DFT results

| compound | space group | method | incompressibility [GPa] |
|---|---|---|---|
| trigonal HgMgSeTe | P3m1 | PET-OMat-S (machine-learned potential) | 37 |